DFT results

Ga2ZnTa in P4/mmm, tetragonal | r2SCAN meta-GGA | net magnetization: 0.00 μB/atom
scheelite-type WSrO4 | r²SCANh, of the electrons alone, at long wavelengths | optical birefringence: 0.008 | refractive index: 1.800 [experimental value: refractive index = 1.9267 (scheelite, single crystal, at 435.8 nm, in the basal plane, minimum deviation prism)]
alpha-CuI2O6 | r²SCAN+U with independent particles and r²SCAN+U's gap | polarization anisotropy of the absorption onset: 0.11 eV | high-frequency dielectric constant ε∞ in the independent-particle approximation: 4.72 | linear absorption coefficient at a wavelength of 589 nm: 0.00 per μm
Cu3K2Ge5O14 in P-1, triclinic | Boltzmann equation in r²SCAN+U | wave-like tunneling fraction of the lattice thermal conductivity at 300 K from the Boltzmann transport equation with r2SCAN+U: 21.02 % | mean relative phonon linewidth at 300 K (BTE, r2SCAN+U): 3.47 %